DFT results

[DFT-r2SCAN] an O vacancy with added Cl near the interface of amorphous HfO2 on amorphous SiO2, 1.2 Å into the amorphous HfO2 from interface 1 (remark: one site in one model; shallow levels aren't counted; includes a wider rearrangement of the stack): stable defect charge at E_F − E_V = 0, with E_V that of a-HfO₂ = 1 e, stable charge state with the Fermi level at the conduction band minimum of a-HfO₂ = -1 e